Computed values

harmonic transition-state theory on rev-vdW-DF2 gives Hf(HBr)(NH)Br3* → Hf(NH)Br3* + HBr* on Hf/N-terminated HfN(100) (remark: this method missed its lab check on barriers; freeing the products takes more than this barrier; only an estimate, as no saddle converged; a reactant or product has no intact minimum) a log10(k_f/s⁻¹) at 200 °C of 9.8, a log10(k_f/s⁻¹) at 300 °C of 10.3 and a log10(k_f/s⁻¹) at 400 °C of 10.7.

DFT (r2SCAN) predicts that an In atom (bonded to 5 O; to 6 O without the defect; 3.88 Å from the defect) at an O vacancy holding two H (charge +2; as one H on metal and a hydroxyl; the missing O was bonded to 1 In, 1 Ga and 1 Zn; nearest metals Zn at 1.9 Å, Ga at 1.9 Å, In at 2.3 Å, Ga at 3.3 Å and In at 3.7 Å) in a-InGaZnO (In:Ga:Zn = 3:2:1) (remark: such values missed their lab check, which had only other elements; a learned potential made the glass) has a nuclear quadrupole interaction constant C_Q(¹¹⁵In) of -157 MHz and an asymmetry parameter η of the electric field gradient tensor of 0.88.

DD-RSH-CAM gives Y on C's site in Si2CN4 (Aea2) a distance between Y and its nearest neighbor N in the +3 charge state of 2.21 Å, a magnitude of the Y displacement from its lattice site for defect charge +3 of 2.16 Å, a distance between Y and its nearest neighbor N in the +1 charge state of 2.12 Å, a magnitude of the Y displacement from its lattice site for defect charge +1 of 1.86 Å, a distance between Y and its nearest neighbor N in the 0 charge state of 1.95 Å and a magnitude of the Y displacement from its lattice site for defect charge 0 of 1.71 Å.

detailed balance with unit sticking on RPBE//rev-vdW-DF2 gives TiCpCl3 adsorbed on Si/Ti-terminated Ti5Si3(0001) (remark: the same calculation in rev-vdW-DF2 missed its lab check on binding energies; the program warned about an electronic state) a log10 of the thermal desorption rate constant k_des in s⁻¹ at 200 °C of 8.1, a log10 of the thermal desorption rate constant k_des in s⁻¹ at 300 °C of 9.9 and a log10 of the thermal desorption rate constant k_des in s⁻¹ at 400 °C of 11.0.

binary-encounter-Bethe (BEB) theory on Hartree-Fock orbitals with an ωB97M-V threshold gives gaseous Pt(MeCp)Me2(NH2) (name: amidodimethyl(methylcyclopentadienyl)platinum) (remark: not checked against measurements) an electron-impact ionisation rate coefficient for Maxwellian electrons at kT = 2 eV of 1.1e-15 m³/s, an electron-impact ionisation rate coefficient for Maxwellian electrons at kT = 3 eV of 7.1e-15 m³/s, an electron-impact ionisation rate coefficient for Maxwellian electrons at kT = 5 eV of 4e-14 m³/s and an electron-impact ionisation rate coefficient for Maxwellian electrons at kT = 10 eV of 1.9e-13 m³/s.

DD-r2SCAN gives a Li–C defect pair (Li_i–C_O) in α-quartz silica (No. 154) (μ_tot(q = 0) = 1 μB, μ_tot(q = -1) = 0 μB) (remark: such values missed their lab check) an E_rel (q = 0, from the q = -1 geometry) of 1.27 eV, a Huang–Rhys factor in charge state 0, starting from the geometry of charge state -1 of 25, an effective vibrational quantum ħΩ at charge 0 along the generalized coordinate Q between charge states 0 and -1 of 43 meV, an E_rel (q = -1, from the q = 0 geometry) of 1.29 eV, a Huang–Rhys factor in charge state -1, starting from the geometry of charge state 0 of 23 and an effective vibrational quantum ħΩ at charge -1 along the generalized coordinate Q between charge states 0 and -1 of 46 meV.

DD-r2SCAN gives a H–Ge defect pair (H_i–Ge_Si) in 4H-silicon carbide (k configuration on the Si sublattice, M(q = 0) = 1 μ_B, M(q = -1) = 0 μ_B) (remark: one charge is never the lowest (negative U); the pair isn't bound at some charges; such values missed their lab check) an E_rel (q = 0, from the q = -1 geometry) of 0.65 eV, a Huang–Rhys factor in charge state 0, starting from the geometry of charge state -1 of 9.8, an effective vibrational quantum ħΩ at charge 0 along the generalized coordinate Q between charge states 0 and -1 of 62 meV, an E_rel (q = -1, from the q = 0 geometry) of 0.72 eV, a Huang–Rhys factor in charge state -1, starting from the geometry of charge state 0 of 10 and an effective vibrational quantum ħΩ at charge -1 along the generalized coordinate Q between charge states 0 and -1 of 68 meV.

r2SCAN+rVV10 gives the Pd_n cluster (n = 4) adsorbed on a 1T-phase PtSe2 monolayer (most stable 3D or vertical isomer) a shortest Pd-Pd distance in the cluster of 2.60 Å, a nearest-neighbour distance to surface Se of 2.40 Å, an overall charge state of the cluster from Bader charge analysis of 0.18 e, a sum of the Hirshfeld spin moments of the cluster atoms of 0.0 μ_B and a cluster–support adhesion energy, E_adh (gas-phase cluster fixed in the adsorbed geometry as reference, positive for binding) of 5.30 eV.

r2SCAN on HSE06 geometries gives La on Hf's site next to Ta on Hf's site in HfO2 (Pca21) (charge -1, spin 1/2, about C1 symmetry, nucleus: O with 1 Ta at 2.13 Å and 3 Hf at 2.14 to 2.23 Å, 2.13 Å from the atom with the most spin) (remark: the electron may be partly the host's own; in a test radical the isotropic part was over 25% off the all-electron value) an isotropic part of the ¹⁷O hyperfine tensor of -4.56 MHz and a ¹⁷O anisotropic HFCC A_aniso (A∥ = A_iso + 2A_aniso) of -3.76 MHz.

harmonic transition-state theory on rev-vdW-DF2 predicts that decomposition of surface-bound Pt(cyclo-CH2CH2CHCHCH2CHCHCH) to adsorbed Pt and adsorbed cyclo-CH2CH2CHCHCH2CHCHCH on platinum (111) (remark: this method missed its lab check on barriers; the saddle has no imaginary mode on a rigid slab; the barrier may be too low, as DFT didn't follow the whole path; the barrier may be far too high, as the path may not begin at the reactant's lowest pose; DFT didn't follow the whole path) has a log10(k_f/s⁻¹) at 200 °C of -1.3, a log10(k_f/s⁻¹) at 300 °C of 1.2, a log10(k_f/s⁻¹) at 400 °C of 2.9 and a 300 °C reverse rate constant per site at unit coverages, log10(k/s⁻¹) of 5.8.

DFT (r2SCAN) gives a N–Hf defect pair (N_i–Hf_Al) in wurtzite aluminum nitride (lowest-energy configuration for each charge state) (remark: not checked against measurements) a lowest principal value of the elastic dipole tensor for q = -2, E_F = E_VBM (positive = expansive) of 3.4 eV, a P_2 (principal elastic dipole components ordered P_1 ≤ P_2 ≤ P_3, positive = expansive), q = -2, E_F = E_VBM of 30.6 eV and a largest principal value of the elastic dipole tensor in charge state -2 with the Fermi level at the VBM (positive for lattice expansion) of 37.5 eV.

HSE06 on r2SCAN geometries gives a Ga atom (with a share of the trapped electrons; neighbours O at 1.87, 1.91 and 1.96 Å; nearest metal Zn at 2.48 Å; 4.16 Å from the defect) at interstitial H (charge -1; as a hydroxyl; nearest metals Zn at 2.4 Å, Zn at 2.5 Å, Zn at 2.5 Å, Zn at 2.6 Å and Ga at 2.8 Å) in amorphous Ga-Zn oxide (Ga:Zn = 1:5) (remark: such values missed their lab check; a learned potential made the glass; metals trap two of the electrons, and in HSE06 such forms are almost never as stable as charge +1; includes a lasting rearrangement of the glass) a ⁷¹Ga quadrupolar coupling constant C_Q of 21.6 MHz and an asymmetry parameter η of the electric field gradient tensor of 0.72.

DFT (LDA) gives perovskite BaTiO3 with 4 Sr for Ba and 4 Hf for Ti in 8 formula units (one quasi-random cell, stress-free, space group P1, pseudocubic axes a ≤ b ≤ c) (remark: not checked against measurements) a lattice parameter a of 3.986 Å, a lattice parameter b of 4.005 Å, a c lattice parameter of 4.009 Å, a cell volume divided by the number of formula units of 64.01 Å³, a mean metal–anion–metal bridging angle between octahedra of 167.5 ° and a largest departure of a unit-cell angle from 90° of 0.2 °.

PBE0-D3(BJ)/SMD//B3LYP-D4 predicts that Si–N bond cleavage by HF together with H3O⁺ in the silicon nitride cluster model Si(NH2)3-NHSiF3 in aqueous solution (microsolvated by 3 additional H2O, c(preassociated etchant) = 1 mol/L, associative path) (remark: this method missed its lab check) has a free energy of the pre-reaction complex with respect to the isolated reactants at 25 °C of -33.6 kJ/mol, a ΔG for forming the first intermediate, an adduct, from the separate reactants at 25 °C of -62.5 kJ/mol, a Gibbs free energy of the second intermediate (adduct) relative to the separated reactants at 25 °C of -105.7 kJ/mol, a G(TS3, Si-O forming) − G(separated reactants) at 25 °C of -76.6 kJ/mol, a G_rel of the 3rd intermediate (adduct, T = 25 °C, zero at isolated reactants) of -92.1 kJ/mol and a Gibbs free energy of the fourth transition state (4 H transfers) relative to the separated reactants at 25 °C of -88.6 kJ/mol.

rev-vdW-DF2//r2SCAN+rVV10 gives C2H4 on OH/H-terminated Ge(100)-(2×1), one of each per dimer, with the OH groups all on one side of the dimer row (molecular adsorption, coverage 0.78 nm⁻²) (remark: not checked against measurements; at best metastable, as a reacted form is lower in r2SCAN+rVV10) an adsorption energy, negative when adsorption is favourable of -0.31 eV.

r2SCAN molecular dynamics gives the recoil ejection of TiF from the surface of (100) surface of TiN, initially bare, where 1.4 N per nm² are each replaced by 3 F (single trajectory, 8.397 eV kick to the whole TiF group along the outward normal (4 Ti-N and 1 Ti-F surface bonds, Ti 1.79 Å below the topmost atom), 0.71 nm² surface cell at 0 K) a change in potential energy ΔU at t = 120.68 fs of 6.57 eV and a change in potential energy ΔU at t = 151.56 fs of 6.81 eV.

rev-vdW-DF2 gives an ordered monolayer of the phosphonic acid C11H26NO3P (R-PO(OH)2 → RPO3H* + H*, R = 11-aminoundecyl, H* on a surface anion) on bare GaN(10-10) (2.43 molecules per nm², 2 per cell) (remark: not checked against measurements; protons moved, so the layer isn't quite the equation's product) a reaction energy per molecule relative to the uncoated surface and gas-phase molecules (negative = favorable) of -5.93 eV and a monolayer formation energy per unit area from the uncoated surface and the gas (negative if favourable) of -14.4 eV/nm².

r2SCAN+rVV10 predicts that a single Ne atom on a pristine freestanding hexagonal SiO2 bilayer (at its minimum within the opening) has a pore widening as mean in-plane displacement of the nearest O atoms away from the guest of 0.01 Å and a pore widening as mean in-plane displacement of the nearest Si atoms away from the guest of 0.00 Å.

LAK on r2SCAN geometries gives an In atom (bonded to 5 O; to 6 O without the defect; 2.17 Å from the defect) at an O vacancy (charge +2; the missing O was bonded to 1 In and 3 Zn; nearest metals Zn at 2.2 Å, In at 2.2 Å, Zn at 2.3 Å, Zn at 2.3 Å and In at 2.8 Å) in amorphous In-Ga-Zn oxide (In:Ga:Zn = 5:1:3) (remark: such values missed their lab check, which had only other elements; a learned potential made the glass) a nuclear quadrupole interaction constant C_Q(¹¹⁵In) of 154 MHz.

LAK on r2SCAN+rVV10 geometries gives 2H-MoS2:Re (P63/mmc, [Re] = 7.7×10²⁰ cm⁻³, 4.17% of Mo sites) (non-SOC calculation, bulk layered phase, ordered array of charge-neutral dopants, undoped lattice constants from r2SCAN+rVV10) (remark: not checked against measurements; the sampled k-points may miss some valleys) an E_F − E_C (undoped host with the same number of electrons in jellium) of 0.092 eV.

DFT (r2SCAN) gives scandium trialuminide (Al3Sc) (No. 221) (L12 structure, confined uniaxial strain perpendicular to (110), laterally clamped cell) a tensile stress (true) at 1.2% extension of 2.38 GPa, a tensile stress (true) at 3% extension of 5.41 GPa, a tensile stress (true) at 6% extension of 9.04 GPa, a tensile stress (true) at 9% extension of 11.0 GPa, a tensile stress (true) at 12% extension of 12.1 GPa and a tensile stress (true) at 15% extension of 13.2 GPa.

harmonic transition-state theory on r2SCAN+rVV10//rev-vdW-DF2 predicts that dissociation of adsorbed N2H4 into 2 adsorbed NH2 on Mo(321) at a Cl precoverage of 7.2 nm⁻² (supercell area of 1.11 nm²) (remark: the same calculation in rev-vdW-DF2 missed its lab check on clean surfaces' barriers; any barrier to entering the layer is left out) has a log10 of the reactive sticking coefficient at 300 °C, neglecting site blocking by the layer of 0.0.

r2SCAN ΔSCF on r2SCAN+rVV10 geometries predicts that a C atom (bonded to 3 H and N; C-N 1.38 Å; one of 3 alike) of intact adsorbed Al(NMe2)3 on Ir(111) with one fcc-bound O atom per four top-layer Ir atoms (2×2 periodicity) (at a coverage of 0.98/nm²) (remark: its lab check passed, but had no case like this) has a C 1s core-level binding energy (CLBE, Fermi-level reference, aligned to one measured peak) of 284.71 eV.

ωB97X-D3(BJ) predicts that the gas-phase protolysis MoO2(acac)2 + N2H4 → MoO2(NH2NH)(acac) + Hacac (Hacac: acetylacetone (enol), acac: acetylacetonate) has a S(TS) − S(separated reactants) at 298 K and 1 bar on the singlet spin surface of -179.0 J/(mol K) and a ZPE contribution to ΔH‡ relative to the separated reactants on the singlet surface of 1.1 kJ/mol.

optB86b-vdW on r2SCAN geometries predicts that Cr migration by the interstitial mechanism in RuSi (Pm-3m) (remark: not checked against measurements; too small to resolve in some methods) has a migration energy for three-dimensional diffusion of 0.06 eV and an E_m for the direct interstitial mechanism, solute never residing on a host site of 0.06 eV.

rev-vdW-DF2 predicts that HCOOH(a) → CHOH(a) + O(a) on the Ru(0001) surface with a preadsorbed fluorine density of 11.8 atoms/nm² (supercell area of 1.02 nm²) (remark: this method missed its lab check on clean surfaces' barriers) has a reaction barrier measured from the adsorbed reactant of 1.71 eV, an activation energy of the reverse reaction from the separately adsorbed products of 0.49 eV, an E_a,app (from the gas-phase reactant) of 0.36 eV and an E_TS(covered) − E_TS(clean), both relative to the gas phase of 0.62 eV.

LAK on r2SCAN geometries predicts that an O atom (bonded to 2 In and 1 Ga at 1.84 to 2.15 Å) in a-InGaZnO (In:Ga:Zn = 2:3:1) (defect-free quenched configuration #7) (remark: such values missed their lab check; a learned potential made the glass) has a ¹⁷O quadrupolar coupling constant C_Q of 4.66 MHz.

PBEsol on r2SCAN+rVV10 geometries predicts that a free-standing (01-12) film of 8 cation layers cut from α (corundum, R-3c) Al2O3 (indexed on a 4.8 × 4.8 × 13.0 Å cell, 2×2 cell, bare, doped with 2 Mg for Al and 1 O vacancy per 97 Å² cell, dopants in the outermost cation layer) (remark: the same calculation in r2SCAN+rVV10 missed its lab check) has a ΔE_seg from the slab center, negative if favorable of -1.205 eV per Mg.

DFT (r2SCAN) gives a H–La defect pair (H_i–La_Hf) in hafnon (hafnium silicate) (charge state 0) (remark: such values missed their lab check; the frozen core may make Si's shifts 10 to 20% too large) an initial-state ΔBE(Si 2p) vs. defect-free crystal (single atom at r = 2.2 Å from defect center) of 0.40 eV and an initial-state ΔBE(Si 2p) vs. defect-free crystal (single atom at r = 2.9 Å from defect center) of -0.09 eV.

r2SCAN ΔSCF on r2SCAN+rVV10 geometries gives an F atom (bonded to Cl; accepting an H bond from O) of intact adsorbed ClF3 on hydroxylated (-111) surface of monoclinic ZrO2 with 4.5 bridging OH groups per nm² (at a coverage of 0.75/nm²) (remark: not checked against measurements; at best metastable, as a reacted form is lower; less sure, as electrons probably drifted into a level that the hole pulls down) a F 1s core-level shift relative to F bonded to Cl in gas-phase ClF3 (heavy-atom neighbor at 1.71 Å) of -2.47 eV and a final-state (screening) part of the F 1s shift (relative to F bonded to Cl in gaseous ClF3, 1.71 Å from its heavy neighbour) of -2.36 eV.

r2SCAN+rVV10 gives an anatase TiO2 supercell of 16 formula units with 1 Dy substituting for Ti and 1 F for O (lowest-energy configuration found, zero stress, space group Pm, axes of the ideal anatase cell with a ≤ b) (remark: not checked against measurements; functionals give different space groups; the cell is polar, so this may be a frozen ferroelectric's response; includes local shifts around the defects) a polarization estimated from nominal ionic charges of 2.2 μC/cm².

PBEsol on r2SCAN geometries predicts that Y at an Ru site in a-Ru46W28N26 (average over sites) (remark: not checked against measurements; a learned potential made the glass; the glass settled further at some sites; only 2 sites gave a value) has an E_sub (vs. bulk Y and bulk Ru) of -0.33 eV.